Calculated properties

Q: What does r²SCAN+rVV10 give for LiBaPaTe3 (space group P21/m)?
A: The atomic volume is 33 Å3/atom.